Simulation summary

gallium arsenide, arsenic–vacancy defect pair (As_Ga–V_Ga), total spin moment of 0 μB in the -1 charge state and 1 μB in the -2 charge state; DD-r2SCAN (remark: such barriers missed their lab check, and real ones can be far lower); classical barrier for electron capture at charge state -1 (configuration-coordinate diagram) 0.00 eV; nonradiative electron capture barrier in the Marcus approximation, charge state -1 before capture 0.00 eV; ΔE_b for h⁺ capture (Marcus), initial charge state -2 1.55 eV
indium gallium oxide (amorphous, 1 In per 5 Ga), O atom (bonded to 2 Ga; 3.69 Å from the defect) at interstitial H (charge +1; as a hydroxyl; nearest metals Ga at 2.3 Å, Ga at 2.5 Å, Ga at 2.5 Å, Ga at 2.7 Å and Ga at 3.2 Å); LAK on r2SCAN geometries (remark: such values missed their lab check; a learned potential made the glass); ¹⁷O C_Q -6.42 MHz
CH3CH2OH(ads) → CH3CHOH(ads) + H(ads) on Mo(110) at a C6H6 precoverage of 1.7 nm⁻², 1.75 nm² surface supercell; rev-vdW-DF2 (remark: this method missed its lab check on clean surfaces' barriers; the clean surface's cell may differ in width); TS energy shift, covered minus clean surface, gas-referenced 0.12 eV
initially bare InP(110), after adsorbing 16.3 O per nm², removal of one surface atom as InO(g), 1.47 nm² cell; HSE06//r2SCAN+rVV10 (remark: not checked against measurements; a rebuilt layer, which a real surface needn't reach; an upper bound); lowest-energy removal cost among the sites examined, any ligands taken off the surface 7.69 eV
2H-MoTe2 (space group P63/mmc), I on Te's site; r2SCAN+rVV10 with HSE06 band edges (remark: such peaks were too low in GaN; this method missed its lab check on levels); free-to-bound emission peak (radiative hole capture, initial q = 0) 0.83 eV
amorphous In-Ga-Zn oxide (In:Ga:Zn = 3:1:1), Zn atom (bonded to 4 O; 3.88 Å from the defect) at an O vacancy (charge 0; the missing O was bonded to 2 In and 1 Ga; nearest metals In at 1.6 Å, Ga at 1.7 Å, In at 2.2 Å, In at 3.1 Å and Zn at 3.5 Å); LAK on r2SCAN geometries (remark: such values missed their lab check; a learned potential made the glass); electric quadrupole interaction constant C_Q(⁶⁷Zn) 22.3 MHz
gallium zinc oxide (amorphous, 1 Ga per 2 Zn), O atom (neighbours Ga at 1.94 Å (which has 4 O), Zn at 1.99 Å (4 O), Zn at 2.04 Å (3 O), Ga at 2.10 Å (5 O); 2.61 Å from the defect) at interstitial H (charge -1; as H on metal; nearest metals Zn at 1.6 Å, Zn at 1.7 Å, Ga at 2.5 Å, Zn at 2.9 Å and Zn at 2.9 Å); r2SCAN ΔSCF (remark: not checked against measurements; a learned potential made the glass; usually not the lowest form at this charge; includes a lasting rearrangement of the glass; without the cell's charged background, about 0.2 eV higher per unit of positive charge); E_B(O 1s) − ⟨E_B(O 1s, defect-free film)⟩ 0.30 eV
InAlP2 (space group P-4m2), interstitial K; r2SCAN with HSE06 band edges (remark: the carriers may be the host's own; a lower state may be missing; a further charge may be stable); single stable charge state of the dopant 1 e